We ran PBEsol on Mg1 Se2 Sr1 [R-3m] (remark: without LO-TO splitting) and found that its highest Γ-point phonon frequency is 253 cm-1.
We ran r2SCAN+D3(BJ) on Sb1 Sc1 Se1 Te2 [C2/m] (remark: without LO-TO splitting) and found that its highest Γ-point phonon frequency is 255 cm-1.